Calculated properties

Crystal  Symmetry  Case  Theory  DOS within ~0.2 eV of E$_F$ [states/eV per atom]
Sc$_2$Zr$_3$Zn$_2$  R3m  (11-20) surface, 7.2-Å-thick slab  GGA-PBEsol  1.270